Simulation summary

With r2SCAN meta-GGA, we obtain for SrCa2WN4 (space group Pbca, No. 61) an average electron effective mass of 1.50 m_e.
With r2SCAN+rVV10, we obtain for Na3Sr3Sb2P (space group P-62m, No. 189) an average electron effective mass of 0.37 m_e.